{"formula": "Si(111), with one H on each top Si atom", "case": "band of the Si-Si stretch of Si bonded to three C and Si (mixed with the motion of the slab's own bonds; one mode per cell) at the reacting site after the step Si-H* + SiMe3(NMe2) → Si-SiMe3* + HNMe2, 1.2 nm² cell", "xc": "rev-vdW-DF2", "remark": "not checked against measurements; the product may have lower forms; less sure, as it couples to atoms that were held", "per-cell infrared absorption intensity for light polarized normal to the surface [km/mol]": 0.5}
{"formula": "α-cristobalite SiO2(101) with 4.9 single silanols per nm²", "case": "band of the antisymmetric deformation of CH3 bonded to In (4 modes per cell) at the reacting site after the step O-H* + InMe3 → O-InMe2* + CH4, 1.6 nm² cell", "xc": "rev-vdW-DF2", "remark": "not checked against measurements; the product may have lower forms", "per-cell infrared absorption intensity for light polarized normal to the surface [km/mol]": 3.1}
{"formula": "Ge(100)-(2×1) with coadsorbed OH and H (one pair per dimer, all OH along one edge of the dimer row)", "case": "band of the bend of OH bonded to Ge and Hf (the higher in wavenumber of 2 such; one mode per cell) at the reacting site after the step O-H* + HfCl4 → O-HfCl3* + HCl, lateral cell size 1.3 nm²", "xc": "GGA-PBEsol", "remark": "not checked against measurements; the product may have lower forms", "per-cell infrared absorption intensity for light polarized normal to the surface [km/mol]": 83}
{"formula": "bare monoclinic HfO2(-111)", "case": "band of the rock of CH3 bonded to N (the 2nd highest in wavenumber of 3 such; 3 modes per cell) at the reacting site after the step SiMe3(NMe2) → SiMe3* + NMe2*, 1.3 nm² cell", "xc": "GGA-PBEsol", "remark": "not checked against measurements; the product may have lower forms; rough, from few k-points", "integrated IR absorption intensity per cell, summed over both in-plane polarisations [km/mol]": 79}
{"formula": "β-Si3N4(0001) with NH2 and NH coverages of 6.0 and 6.0 nm⁻²", "case": "band of the rock of NH2 bonded to Si (one mode per cell) at the reacting site after the step N-H* + SiH3(NiPr2) → N-SiH3* + HNiPr2, lateral cell size 1.5 nm²", "xc": "rev-vdW-DF2", "remark": "not checked against measurements; the product may have lower forms; less sure, as it couples to atoms that were held", "per-cell infrared absorption intensity for light polarized normal to the surface [km/mol]": 0.1}
{"formula": "hydroxyl-terminated α-Al2O3(0001) (15.3 μ-OH/nm²)", "case": "band of the bend of OH bonded to two Al (the 4th highest in wavenumber of 4 such; one mode per cell) at the reacting site after the step O-H* + O-HfCl3* → (O)2HfCl2* + HCl (earlier: HfCl4 binds at O-H and loses Cl as HCl), lateral cell size 1.4 nm²", "xc": "GGA-PBEsol", "remark": "not checked against measurements; the product may have lower forms; less sure, as it couples to atoms that were held; rough, from few k-points", "integrated IR absorption intensity per cell, summed over both in-plane polarisations [km/mol]": 240}
{"formula": "(NH2 + H)/AlN(10-10) at full coverage (one NH2 atop each surface Al, one H atop each surface N)", "case": "band of the bend of NH bonded to Al and Hf (the lower in wavenumber of 2 such; one mode per cell) at the reacting site after the step N-H* + HfCl4 → N-HfCl3* + HCl, lateral cell size 0.9 nm²", "xc": "HSE06-D3(BJ)", "remark": "not checked against measurements; the product may have lower forms", "per-cell infrared absorption intensity for light polarized normal to the surface [km/mol]": 6.2}